Simulation summary

According to PBE+D3(BJ), InGaPSb (Pmm2) has an In2PSb–Ga2PSb mixing energy (P-4m2 endmembers as reference) of 17.38 meV per atom.
According to PBE+D3(BJ), In3GaP2Sb2 (Fmm2) has an In2PSb–Ga2PSb mixing energy (P-4m2 endmembers as reference) of 5.586 meV per atom.